Simulation summary

Q: What does r²SCAN give for a (010)-oriented film of IrPt (thickness ≈ 8 Å, Co substituted for the outermost Ir)?
A: The net spin moment is 0.67 μB/atom.